Simulation summary

crystal  system  method  remark  result
unpassivated RuO2(110) surface  reaction H2O → OH* + H* (dissociative adsorption), 1.18 nm² supercell  r2SCAN+rVV10  r2SCAN+rVV10's magnetism here may be an artefact  Bader partial charge of the reacting ruthenium atom at the transition state 1.84 e; Bader partial charge of the reacting hydrogen atom at the transition state 0.63 e
bare Mo(110)  reaction RuCp2 → Ru(C5H5)* + C5H5* (dissociative adsorption), 1.12 nm² cell  r2SCAN+rVV10  -  Bader partial charge of the reacting ruthenium atom at the transition state -0.05 e